DFT results

We ran DFT-HSE06 on Ag5 Pt6 [C2/m] and found that its DOS near EF (about ±0.4 eV) is 0.454 states/eV per atom.
We ran DFT-PBEsol on the (100) Cs1 Rb1 S4 Sb2 surface [C2] (7.9 Å slab) and found that its surface energy is 0.1 J/m2.
We ran PET-OMat-S (machine-learned potential) on a Nb atom occupying a Zr lattice site (Nb_Zr) (next to 3 Si and 4 Zn) in Si1 Zn1 Zr2 [C2] (1-in-14 replacement) and found that its substitution energy E_sub is 0.6 eV.
When the (11-20) WC-type hafnium monosulfide surface [P-6m2] (8.4 Å slab) is calculated with r2SCAN+SOC (remark: doubtful: it includes the strain energy of another functional's geometry), the surface energy is 2.0 J/m2.
We ran DFT-HSE06 on Ga1 Ir1 O4 [I4_1md] and found that its elastic constant C33 is 471.1 GPa, its elastic constant C44 is 114.0 GPa and its Poisson's ratio νH in the Hill approximation is 0.312.
When the (010) Ca2 Ge1 In2 Sr1 surface [Cmcm] (17.5 Å slab) is calculated with DFT-PBEsol, the DOS near EF (about ±0.2 eV) is 0.447 states/eV per atom.
When neutral antisite Ge on the Bi sublattice (Ge_Bi) in Bi1 Ga1 Ge2 Te5 [R3m] (cell size N_atoms = 36) is calculated with r2SCAN+rVV10, the mean outward NN displacement Δr around the defect is -0.080 Å and the largest displacement magnitude among host-lattice atoms is 0.192 Å.
We ran DFT-r2SCAN on a Te atom occupying a S lattice site (Te_S) (2-fold site) in indium sulfide (In2S3) [I4_1md] (1-in-18 replacement) and found that its lattice parameter a is 7.339 Å, its cell parameter along the c axis is 11.50 Å, its avg. dopant–NN distance (2 neighbors) is 2.717 Å and its volume change per atom is 0.685 %.
We ran DFT-PBEsol on a film, in (100) orientation, of Ir2 La5 Zn5 (film thickness ~12 Å, plane indexed on the ordered lattice, Sm replacing the outermost La atoms) (remark: doubtful: the cells may differ in a second way, such as a distortion that only some of them made, so their differences needn't come from the stated change) and found that its E_vac − EF is 2.8 eV.
We ran PET-OMAD-S (machine-learned potential) on the (010) Mg1 Sn5 Te6 surface [C2/m] (19.8 Å slab) and found that its surface energy is 0.4 J/m2.
We ran DFT-HSE06 on Ta2MoO6 [P42/mnm] and found that its formation enthalpy is -2.5 eV/atom.
We ran DFT-r2SCAN on an Al atom occupying a Zn lattice site (Al_Zn) (site 3 of 5) in Hg2 Te7 Zn5 [Cm] (10% Al-doped) and found that its lattice parameter a is 14.72 Å, its lattice constant b is 4.413 Å, its cell parameter along the c axis is 13.36 Å, its avg. dopant–NN distance (4 neighbors) is 2.668 Å and its volume change per atom is 1.510 %.
We ran SevenNet-0 (machine-learned potential) on the (101) surface of rubidium hexaiodopalladate (Rb2PdI6) [I4/m] (12.7 Å slab) (remark: doubtful) and found that its surface energy is 0.0 J/m2.
When a (001) film of ScSe2 (about 10 Å thick) is calculated with DFT (LDA), the VBM depth below vacuum is 5.3 eV.
We ran HSEsol on a P atom occupying a S lattice site (P_S) in Ag1 Co2 S4 [I4_1/amd] (1-in-16 replacement) and found that its DOS near EF (about ±0.4 eV) is 0.281 states/eV per atom.
We ran TM on the (11-20) P1 Pd1 Sr1 surface [P6_3/mmc] (6.1 Å slab) (remark: doubtful: it includes the strain energy of another functional's geometry) and found that its surface energy is 1.2 J/m2.
We ran DFT (LDA) on Te substituting for I (site 2 of 3) in GeI2 [R-3m] (4.17% Te) (remark: doubtful: the moment doesn't fit the electron count, so bands are partly filled on this k-mesh) and found that its net spin magnetic moment per cell is 0.567 μB and its largest local spin magnetic moment μ_spin is 0.082 μB.
When a neutral Sr monovacancy (V_Sr) (14-fold site) in Ba4 Ir1 Sr5 [I4/mmm] (supercell size: 30 atoms, reference: pure elements) is calculated with DFT-HSE06 (remark: doubtful: it includes the strain energy of another functional's geometry), the defect formation energy is 1.5 eV.
When Mn1 Ti2 V2 [Fmmm] is calculated with DFT-HSE06, the computed energy band gap is 0.0 eV.
We ran PET-OMat-S (machine-learned potential) on Cu substituting for Ir (site 2 of 2) in Pu2Ir [P31m] (1 in 9) and found that its substitution energy E_sub is 1.7 eV.
When a B atom occupying a C lattice site (B_C) in C1 Mg2 Sc6 [Fm-3m] (1-in-4 replacement) is calculated with DFT-r2SCAN, the lattice parameter a is 9.276 Å, the avg. dopant–NN distance (6 neighbors) is 2.316 Å and the volume change per atom is 1.161 %.
We ran DFT (LDA) on neutral interstitial H (H_i) in Ge1 S2 Se4 Sn2 [P3m1] (supercell size: 36 atoms, reference: pure elements) and found that its defect formation energy is -0.4 eV.
We ran DFT-r2SCAN on AgGeSeS2 [C2/m] and found that its DOS near EF (about ±0.2 eV) is 0.591 states/eV per atom.
We ran LAK on the (110) Bi1 Ca1 Cl1 O2 surface [P2_1/m] (10.2 Å slab) and found that its VBM depth below vacuum is 6.5 eV.